First-principles data

According to r2SCAN+rVV10, Y-doped tetragonal (P42/nmc) HfO2 with Y on 6.25% of cation sites and compensating vacancies on 1.56% of O sites (-1% biaxial strain relative to the polar phase's (111) plane, lowest-energy orientation for this phase, one Hf30Y2O63 SQS cell) (remark: this method missed its lab check; the tetragonal cell is distorted, and is tetragonal only on average) has a total energy relative to the ferroelectric orthorhombic (Pca2_1) film of 34.6 meV per formula unit.
According to PBEsol ΔSCF on r2SCAN+rVV10 geometries, a Cl atom (bonded to In, and to Al of the surface; one of 3 alike) of intact adsorbed InCl3 on bare α-Al2O3(0001) (coverage 0.73 per nm²) (remark: not checked against measurements) has a Cl 2p3/2 core-electron binding energy shift (ΔCEBE) relative to Cl bound to In in an isolated InCl3 molecule of -0.75 eV.
At the rev-vdW-DF2 level, I adatom on Ru(0001) already carrying 5.9 CH3 species/nm² (lateral cell area: 1.02 nm²) shows a shortest adsorbate-to-substrate I–Ru bond distance of 2.74 Å.
At the HSE06 level, oxygen vacancy with 2 incorporated fluorine atoms near the interface of amorphous La2O3 on amorphous SiO2 (a-La2O3 side of interface 1, d = 1.8 Å) (remark: one site in one model) shows a spin-only total magnetic moment of the supercell, charge state +1 of 1 μ_B and a Hirshfeld spin moment of the O atom carrying the most spin, charge state +1 of 0.83 μ_B.